| compound | symmetry | case | method | computed largest energy gap near the Fermi level [eV] | computed HOMO-LUMO energy gap ΔEHL [eV] | measured |
|---|---|---|---|---|---|---|
| 2H-CSi | P63mc | under +1.5% of biaxial strain in the (0001) plane | PBE+D4 | 2.438 | 2.438 | unstrained CSi (2H, P63mc): band gap = 3.3 eV (indirect) |